Calculated properties

The etch step (*Ge)(*GeH)2Ge(OH) + HF(g) → (*GeH)2GeF(OH) + *GeH (HF breaking the Ge-Ge back bond) on Ge(110):H (1 H per top Ge) (supercell cross-section 1.36 nm²) was studied in transition-state theory on HSE06-D3(BJ)//r2SCAN+rVV10 with a ωB97M-V cluster correction (remark: r2SCAN+rVV10 missed its lab check on barriers), where its log10 of the rate of crossing the barrier in s⁻¹ (from the gas at 1 Torr, per free site, 25 °C) equals -22.7, its log10 of the rate of crossing the barrier in s⁻¹ (from the gas at 1 Torr, per free site, 250 °C) equals -11.6, its log10 of the rate of crossing the barrier in s⁻¹ (from the gas at 1 Torr, per free site, 600 °C) equals -5.6, its log10 of the rate constant of crossing the barrier in s⁻¹ (from the adsorbed state, 25 °C) equals -21.1, its log10 of the rate constant of crossing the barrier in s⁻¹ (from the adsorbed state, 250 °C) equals -6.7 and its log10 of the rate constant of crossing the barrier in s⁻¹ (from the adsorbed state, 600 °C) equals 1.0.
one H2 molecule on free-standing pristine monolayer 1H-MoS2 (at the transition state for passing through) was studied in HSE06-D3(BJ) on r2SCAN+rVV10 geometries (remark: the gas bonds to the opening on its way, and may stay there; the molecule splits and forms again on the way), where its net spin moment equals 2 μB and its calculated gap between the filled and empty levels at Γ (in a periodic sheet of 81 atoms) equals 1.42 eV.
Within r2SCAN, Ti-doped InGaZnO₄ (R3m, 25% of Zn sites substituted, 3.1×10²¹ cm⁻³) (periodically doped crystal, Ga and Zn segregated by layer, neutral dopants in a Cs configuration, cell held at the pristine r2SCAN size and shape, no spin-orbit interaction) (remark: not checked against measurements; another form is close in energy, and other methods may prefer it; the valence band edge is ill-defined) is found to have a mean energy of the third-lowest majority-spin Ti d level in the conduction band (above the valence band edge) of 5.18 eV, a bottom of the third-lowest majority-spin Ti d level in the conduction band (above the valence band edge) of 4.70 eV, a top of the third-lowest majority-spin Ti d level in the conduction band (above the valence band edge) of 6.32 eV, a filling of the third-lowest majority-spin Ti d level in the conduction band of 0.0 % and a share on Ti of the third-lowest majority-spin Ti d level in the conduction band of 60 %.
Within r2SCAN, Os diffusion via vacancies in niobium mononitride (space group No. 187) (substitutional on the N site, paired with V_N) (remark: this method missed its lab check; may not be converged with the cell's size) is found to have an activation energy of diffusion at a fixed vacancy concentration of 1.45 eV.
Within r2SCAN+rVV10, a surface N atom (bonded to 4 Ta, and to B of the adsorbate; 0.2 Å above the adsorbate-free surface's top heavy atom) beside intact adsorbed BCl3 on clean c-TaN(100) with a distorted structure (adsorption density 0.65 nm⁻²) (remark: the thin slab distorts; the surface is metastable, as it has a lower form; a bond of the surface opens) is found to have a shortest bond length N-Ta of 2.23 Å, a longest bond length N-Ta of 2.29 Å and a bond length N-B (to the adsorbate) of 1.48 Å.
Within PBEsol, disorder due to antisite defects in YAl (space group No. 63) (chemical long-range order 0.75 on a scale from 0 for random to 1 for ordered) (remark: even the perfect host changes shape in PBEsol, so it may not keep this structure; the lattice partly rebuilt itself on relaxing; a cell changed shape, which a film might not allow) is found to have a root-mean-square displacement of the atoms from their lattice sites of 0.66 Å and a largest principal strain against the perfect crystal at equal volume (in any cell, uncertain by up to 2 points) of 14.1 %.
Au substituting for Zr in monoclinic zirconium dioxide (spin-1/2 center with charge +2 and roughly C1 symmetry) was studied in PBEsol on HSE06 geometries, where its net spin on all the Au atoms equals 0.00 electrons, its net spin on all the O atoms equals 1.03 electrons and its net spin on all the Zr atoms equals -0.03 electrons.
Within DD-PBE0 on HSE06 geometries, Cd on Si's site in zinc-blende SiGe (space group F-43m) (an ordered alloy, charge 0, spin 1, about C3v symmetry, nucleus: Ge with 3 Si at 2.37 Å and 1 Cd at 2.50 Å, 4.21 Å from the atom with the most spin) (remark: the ground state is unsure; probably depends on the cell's size) is found to have a net spin on the atom (in its Voronoi cell) of 0.012 electrons.